Computed values

Ta3SeS3 (space group Cm) was studied in DFT-PBE (remark: doubtful: the cell and its end members may not have kept one structure), where its energy of mixing from Ta3S4 and Ta3Se4 in the C2/m structure equals 0.289 meV/atom.
Within DFT-PBE, Ta3Se2S2 (space group Cm) (remark: doubtful: the cell and its end members may not have kept one structure) is found to have an energy of mixing from Ta3S4 and Ta3Se4 in the C2/m structure of 12.43 meV/atom.